formula  case  theory  remark  result
the reaction Ir(CH2CHCH2)(CO)3* → Ir(CH2CHCH2)(CO)2* + CO* on Ir(111) precovered with 7.4 O per nm²  1.61 nm² cell  harmonic transition-state theory on rev-vdW-DF2  this method missed its lab check on clean surfaces' barriers; may be too fast, as any rise to the separated fragments isn't counted  decadic logarithm of the reactive sticking coefficient at 300 °C in the absence of blocking by the layer 0.0
WCl4–Cl bond-breaking step WCl5* → WCl4* + Cl* on Si-terminated t-WSi2(112) with 4.8 CH3 nm⁻² preadsorbed  supercell area of 1.24 nm²  harmonic transition-state theory on optB88-vdW//rev-vdW-DF2  the same calculation in rev-vdW-DF2 missed its lab check on clean surfaces' barriers; the surface itself rearranges; the layer rearranges into a higher form than its reference, and a lower one may exist; getting through the layer probably has a higher barrier; may be too fast, as any rise to the separated fragments isn't counted  decadic logarithm of the reactive sticking coefficient at 300 °C in the absence of blocking by the layer -5.0
(CH3)2NNH2* → N(CH3)2* + NH2* on Mo(110) precovered with 5.3 Br atoms/nm²  supercell area of 1.12 nm²  harmonic transition-state theory on r2SCAN+rVV10//rev-vdW-DF2  the same calculation in rev-vdW-DF2 missed its lab check on clean surfaces' barriers; the layer rearranges into a higher form than its reference, and a lower one may exist; any barrier to entering the layer is left out; may be too fast, as any rise to the separated fragments isn't counted  decadic logarithm of the reactive sticking coefficient at 300 °C in the absence of blocking by the layer 0.0
the reaction SiH3N(CH3)2* → SiH2N(CH3)2* + H* on Ru/Si-terminated CsCl-type RuSi(110) precovered with 7.2 Cl per nm²  0.97 nm² cell  harmonic transition-state theory on optB88-vdW//rev-vdW-DF2  the same calculation in rev-vdW-DF2 missed its lab check on clean surfaces' barriers; the barrier may be too high, as the path starts above the reactants' lowest state; the surface itself rearranges; the layer rearranges into a higher form than its reference, and a lower one may exist; may be too fast, as any rise to the separated fragments isn't counted  decadic logarithm of the reactive sticking coefficient at 300 °C in the absence of blocking by the layer -0.2
RuCl2(CO)3(ads) → RuCl2(CO)2(ads) + CO(ads) on the Al-terminated (100) surface of RuAl at a CH3 precoverage of 5.6 nm⁻²  supercell area of 1.07 nm²  harmonic transition-state theory on r2SCAN+rVV10//rev-vdW-DF2  the same calculation in rev-vdW-DF2 missed its lab check on clean surfaces' barriers; the layer rearranges into a higher form than its reference, and a lower one may exist; any barrier to entering the layer is left out; may be too fast, as any rise to the separated fragments isn't counted  decadic logarithm of the reactive sticking coefficient at 300 °C in the absence of blocking by the layer 0.0
the reaction SiH3N(CH3)2* → N(CH3)2* + SiH3* on Ni-terminated δ-Ni2Si(100) (axes b < a < c) precovered with 3.8 N(CH3)2 per nm²  1.05 nm² cell  harmonic transition-state theory on rev-vdW-DF2  this method missed its lab check on clean surfaces' barriers; the barrier may be too high, as the path starts above the reactants' lowest state; the layer rearranges into a higher form than its reference, and a lower one may exist; may be too fast, as any rise to the separated fragments isn't counted  decadic logarithm of the reactive sticking coefficient at 300 °C in the absence of blocking by the layer -13.2
NH3* → NH2* + H* on Ru(10-15) with 1.2 chd per nm²  1.69 nm² cell, chd: 1,3-cyclohexadiene  harmonic transition-state theory on rev-vdW-DF2  this method missed its lab check on clean surfaces' barriers; any barrier to entering the layer is left out  decadic logarithm of the reactive sticking coefficient at 300 °C in the absence of blocking by the layer -0.9
decomposition of adsorbed MoOCl4 to adsorbed MoCl4 and adsorbed O on silicon-terminated tetragonal MoSi2(112) with 16.9 extra silicon atoms preadsorbed per square nanometer  supercell area of 1.24 nm²  harmonic transition-state theory on optB88-vdW//rev-vdW-DF2  the same calculation in rev-vdW-DF2 missed its lab check on clean surfaces' barriers; the layer has a lower arrangement that the search missed; the surface itself rearranges; counts from the reactant's rearranged layer; only an estimate, as no saddle converged  log10 of the fraction of gas-phase collisions with the surface that lead to reaction at 300 °C 0.0
AlH(CH3)2* → AlH(CH3)* + CH3* on F-precovered (11.9 nm⁻²) Al/Rh-terminated RhAl(110)  supercell area of 1.01 nm²  harmonic transition-state theory on optB88-vdW//rev-vdW-DF2  the same calculation in rev-vdW-DF2 missed its lab check on clean surfaces' barriers; the layer has a lower arrangement that the search missed; the surface itself rearranges; may include a further rebuilding of the surface; may be too fast, as any rise to the separated fragments isn't counted  decadic logarithm of the reactive sticking coefficient at 300 °C in the absence of blocking by the layer 0.0
the reaction HF* → F* + H* on Al-terminated Al3Ta(110) precovered with 17.2 F per nm²  1.4 nm² cell  harmonic transition-state theory on optB88-vdW//rev-vdW-DF2  the same calculation in rev-vdW-DF2 missed its lab check on clean surfaces' barriers; the layer has a lower arrangement that the search missed; the surface itself rearranges; counts from the reactant's rearranged layer; the top may be too high, as its layer is in a higher form than the reactant's; may include a further rebuilding of the surface; the layer is metastable  decadic logarithm of the reactive sticking coefficient at 300 °C in the absence of blocking by the layer -7.6
decomposition of surface-bound SiH3N(CH3)2 to surface-bound SiH2N(CH3)2 and H on Si-terminated IrSi(011) (b < a < c) bearing an F precoverage of 5.1 per nm²  supercell area of 1.57 nm²  harmonic transition-state theory on rev-vdW-DF2  this method missed its lab check on clean surfaces' barriers; any barrier to entering the layer is left out; only an estimate, as no saddle converged; may be too fast, as any rise to the separated fragments isn't counted  decadic logarithm of the reactive sticking coefficient at 300 °C in the absence of blocking by the layer 0.0
reaction Al(N(CH3)2)3* → Al(N(CH3)2)2* + N(CH3)2* on Al-terminated θ-CuAl2(001) precovered with 21.9 Cu per nm²  supercell area of 1.83 nm²  harmonic transition-state theory on optB88-vdW//rev-vdW-DF2  the same calculation in rev-vdW-DF2 missed its lab check on clean surfaces' barriers; the layer has a lower arrangement that the search missed; the surface itself rearranges; the layer rearranges into a lower form than its reference; the layer is metastable; may be too fast, as any rise to the separated fragments isn't counted  log10 of the fraction of gas-phase collisions with the surface that lead to reaction at 300 °C 0.0
O2* → 2 O* over hfac-covered Rh(111) at an hfac density of 1.3 nm⁻²  1.57 nm² cell, hfac: hexafluoroacetylacetonate  harmonic transition-state theory on r2SCAN+rVV10//rev-vdW-DF2  the same calculation in rev-vdW-DF2 missed its lab check on clean surfaces' barriers; any barrier to entering the layer is left out; the slab's lower magnetic state isn't used  decadic logarithm of the reactive sticking coefficient at 300 °C in the absence of blocking by the layer 0.0
reaction NiCp2* → Ni(cyclo[CCHCHCHCH])(Cp)* + H* on Ni/Si-terminated NiSi(111) precovered with 3.9 I per nm²  supercell area of 1.54 nm²  harmonic transition-state theory on rev-vdW-DF2  this method missed its lab check on clean surfaces' barriers; any barrier to entering the layer is left out; may be too fast, as any rise to the separated fragments isn't counted  decadic logarithm of the reactive sticking coefficient at 300 °C in the absence of blocking by the layer -0.6
decomposition of surface-bound Nb(CH3)3Cl2 to surface-bound Nb(CH2)(CH3)2Cl2 and H on Si-terminated NbSi2(10-12) bearing an H precoverage of 9.8 per nm²  supercell area of 1.53 nm²  harmonic transition-state theory on rev-vdW-DF2  this method missed its lab check on clean surfaces' barriers; the surface itself rearranges; the layer rearranges into a higher form than its reference, and a lower one may exist; may be too fast, as any rise to the separated fragments isn't counted  decadic logarithm of the reactive sticking coefficient at 300 °C in the absence of blocking by the layer -3.7
reaction CO* → C* + O* on Al/Co-terminated CoAl(110) precovered with 6.6 AlCl per nm²  supercell area of 0.91 nm²  harmonic transition-state theory on r2SCAN+rVV10//rev-vdW-DF2  the same calculation in rev-vdW-DF2 missed its lab check on clean surfaces' barriers; any barrier to entering the layer is left out; the slab's lower magnetic state isn't used  decadic logarithm of the reactive sticking coefficient at 300 °C in the absence of blocking by the layer -1.5
reaction Ti(CH3CH(CH3)O)4* → Ti(CH3CH(CH3)O)3(CH3C(CH3)O)* + H* on Si-terminated C54-TiSi2(111) precovered with 4.4 I per nm²  supercell area of 1.82 nm²  harmonic transition-state theory on RPBE//rev-vdW-DF2  may be too fast, as any rise to the separated fragments isn't counted  decadic logarithm of the reactive sticking coefficient at 300 °C in the absence of blocking by the layer -30.2
reaction Co(tmeda)Cl2* → Co(CH3N(CH2)CH2CH2N(CH3)CH3)Cl2* + H* on Si-terminated CoSi2(111) precovered with 2.7 N(CH3)2 per nm²  1.49 nm² cell, tmeda: tetramethylethylenediamine  harmonic transition-state theory on optB88-vdW//rev-vdW-DF2  the same calculation in rev-vdW-DF2 missed its lab check on clean surfaces' barriers; may be too fast, as any rise to the separated fragments isn't counted; further bonds break past the saddle  decadic logarithm of the reactive sticking coefficient at 300 °C in the absence of blocking by the layer -7.0
the reaction Sc(N(CH3)2)3* → Sc(CH3NCH2)(N(CH3)2)2* + H* on Al/Sc-terminated Al3Sc(111) precovered with 3.4 CH3CH(CH2)CH3 per nm²  2.03 nm² cell  harmonic transition-state theory on RPBE//rev-vdW-DF2  may be too fast, as any rise to the separated fragments isn't counted  decadic logarithm of the reactive sticking coefficient at 300 °C in the absence of blocking by the layer -49.2
transfer of one iodine atom from SiH2I2* to the surface, leaving SiH2I*, on CoSi(100) (Co/Si-terminated, 3.4 preadsorbed CH2CHCH2/nm²)  supercell area of 1.17 nm²  harmonic transition-state theory on rev-vdW-DF2  this method missed its lab check on clean surfaces' barriers; the barrier may be too high, as the path starts above the reactants' lowest state; the layer rearranges into a higher form than its reference, and a lower one may exist  decadic logarithm of the reactive sticking coefficient at 300 °C in the absence of blocking by the layer 0.0